DFT results

At the DFT (PBEsol) level, the band of the Mo-O stretch of O bonded to Mo (one mode per cell) at the reacting site after the step O-H* + O-MoO2Cl* → (O)2MoO2* + HCl (earlier: MoO2Cl2 binds at O-H and loses Cl as HCl) on hydroxylated m-HfO2(-111) with 2.3 terminal and 2.3 bridging OH groups per nm² (cell area 1.3 nm²) (remark: other bonds also changed, which the equation doesn't show; the product may have lower forms) shows an average length of the stretching bonds of 1.689 Å. According to transition-state theory on RPBE//r²SCAN+rVV10, the ligand transfer F* + GeCl4 → Cl* + GeFCl3, which hands Cl to a top Si atom (originally bonded to 3 O and 1 F) on amorphous-phase SiO2, θ(F) = 4.1 nm⁻² (1.45 nm² surface cell) (remark: r2SCAN+rVV10 missed its lab check on barriers; one patch of a glass that a learned potential made; the surface is metastable, as it has a lower form) has a log10 of the rate of passing over the activation barrier in s⁻¹ per available site, gas reactant at 1 Torr, 150 °C of -29.1, a log10 of the rate of passing over the activation barrier in s⁻¹ per available site, gas reactant at 1 Torr, 250 °C of -23.4 and a log10 of the rate of passing over the activation barrier in s⁻¹ per available site, gas reactant at 1 Torr, 350 °C of -19.5. At the r²SCAN+rVV10//rev-vdW-DF2 level, SiH2CH3* ⟶ SiHCH3* + H* on the Si-terminated ZrSi2(021) surface (c < a < b) (remark: not checked against measurements) shows a reaction energy for separately adsorbed reactants and products of -0.39 eV. According to PBEsol on HSE06 geometries, a vacancy on the N sublattice complexed with Y substituting for Al in wurtzite AlN in No. 186 (charge +2, spin 1/2, about Cs symmetry, nucleus: Al with 4 N at 1.86 to 1.91 Å, 2.92 Å from the atom with the most spin, mean of 2 alike) (remark: the isotropic part lacks core polarization) has a ²⁷Al isotropic hyperfine coupling constant of 10.1 MHz and a b(²⁷Al) = (A∥ − A_iso)/2 of 0.69 MHz. At the hybrid DFT (HSE06) level, a Si dangling bond (backed by three O) with added NH2 near the interface of SiO2 on Si(110) (a-SiO2 side of interface 2, d = 4.3 Å) (remark: one site in one model; shallow levels aren't counted; a lower structure may be missing) shows a stable defect charge state q from VBM to CBM of Si of 0.00 e. At the r²SCAN with semicore states level, a Ga atom (bonded to 4 O at 1.79 to 1.89 Å) (the higher in coupling of 2 such) in amorphous gallium-zinc oxide (5:1 Ga:Zn) (no defects, quench #6) (remark: such values missed their lab check; a learned potential made the glass) shows a ⁷¹Ga quadrupolar coupling constant C_Q of -10.5 MHz. At the r²SCAN+rVV10 level, the etch step (*Si)3Si(CH3) + HF(g) + H2O(g) → (*Si)2SiF(CH3) + *SiH + H2O(g) (HF breaking the Si-Si back bond, with H2O as the proton's relay) on silicon (111) with a full monolayer of CH3, one on each top-layer atom (1.15 nm² surface cell) (remark: not checked against measurements) shows a ΔEr for the most favorable site identified (isolated reactants → isolated products) of -0.07 eV. According to r²SCAN+rVV10, H2O adsorbed on bare β-Si3N4(0001) (coverage 0.67 per nm², reacted: split into OH (on Si) and H (on N), 1 O-H bond opened) (remark: the surface is metastable, as it has a lower form) has a shortest O-Si bond length between adsorbate and surface of 1.60 Å, a shortest H-N bond length between adsorbate and surface of 1.01 Å and a shortest H···N hydrogen-bond distance (adsorbate O-H donor) of 1.89 Å. According to HSE06 ΔSCF on r²SCAN+rVV10 geometries, a surface O atom (bonded to H and Al, and to Al of the adsorbate; 0.5 Å below the adsorbate-free surface's top heavy atom) beside the adsorbed product of the step O-H* + AlMe3 → O-AlMe2* + CH4 on amorphous Al2O3 with 7.2 OH per nm² (coverage 0.90 per nm²) (remark: its lab check passed, but had no case like this; one small patch, and a learned potential made the glass; the surface is metastable, as it has a lower form; the product may have lower forms) has an O 1s binding energy (referenced to the vacuum level of the adsorbate-free surface, calibrated to one measured line) of 538.13 eV and an O 1s core-level shift with respect to the substrate line of 2.14 eV. According to PBE0-D3(BJ) on r²SCAN+rVV10 geometries, the reaction Ge-S + HCl → Ge-Cl + H-S of one molecule with one Ge-S bond in glassy GeS2 (for one representative 2.21 Å Ge–S bond, attacked Ge coordinated by 4 S, leaving S by 2 Ge, Ge–S–Ge angle 98°) (remark: a learned potential made the glass; leaves out any barrier to the bond's final parting) has a theoretical electronic gap of the cell at k = 0 in the transition state (TS) of 2.79 eV. At the r²SCAN with semicore states level, an O atom (bonded to 3 Ga at 1.86 to 1.92 Å) in amorphous Ga-Zn oxide (Ga:Zn = 1:1) (defect-free, quenched sample 6) (remark: such values missed their lab check; a learned potential made the glass) shows a ¹⁷O quadrupolar coupling constant C_Q of 5.57 MHz. At the HSE06 (partly with r²SCAN force constants) + T-matrix and Boltzmann transport level, N substituting for Te in cubic ZnTe in No. 216 (-1 charge state, excluding phonon scattering by free carriers) (remark: the same calculation in r2SCAN missed its lab check on dopants that give free carriers; the defect's scattering is probably a little low) shows a phonon thermal conductivity at 300 K and a defect density of 1 × 10¹⁷ cm⁻³ of 17.9 W m-1 K-1, a phononic thermal conductivity at 300 K with 1 × 10¹⁸ defects per cubic centimeter of 17.8 W m-1 K-1, a κ_lat(300 K) at a defect concentration of 1×10¹⁹ cm⁻³ of 16.9 W m-1 K-1, a κph (T = 300 K, N_def = 1 × 10²⁰ cm⁻³) of 12.4 W m-1 K-1 and a lattice thermal conductivity at 300 K for a defect concentration of 1 × 10²¹ cm⁻³ of 5.11 W m-1 K-1.